compound	case	method	remark	result
thermal ALD of TaN on N-terminated ε-TaN(10-11) from TaI5, then N2H4	doses: 10 Pa for 2 s then 100 Pa for 10 s, with 5 s purges	a mean-field microkinetic model on rev-vdW-DF2 (worse than guessing on published processes)	this model missed its lab check; the model lacks some of a nitride's states, so a lack of growth may be false; no growth of TaN; that may be false, as this functional puts deposition too far uphill; the amount may depend on the film's assumed reach	net growth per cycle of nitrogen at a deposition temperature of 200 °C 0.00 atoms/nm²; net growth per cycle of tantalum at a deposition temperature of 200 °C 0.00 atoms/nm²; net growth per cycle of nitrogen at a deposition temperature of 300 °C 0.17 atoms/nm²; net growth per cycle of tantalum at a deposition temperature of 300 °C 0.14 atoms/nm²
thermal ALD of TiN on N/Ti-terminated TiN(100) from Ti(CH3)2Cp2, then H2, then NH3	doses: 10 Pa for 2 s then 100 Pa for 10 s then 100 Pa for 10 s, with 5 s purges	a mean-field microkinetic model on rev-vdW-DF2 (worse than guessing on published processes)	this model missed its lab check; the model lacks some of a nitride's states, so a lack of growth may be false; the model has no sink for the precursor's carbon, so any that stays limits growth; no growth of TiN, with solid C favoured; that may be false, as this functional puts deposition too far uphill	net growth per cycle of nitrogen at a deposition temperature of 200 °C 0.00 atoms/nm²; net growth per cycle of titanium at a deposition temperature of 200 °C 0.00 atoms/nm²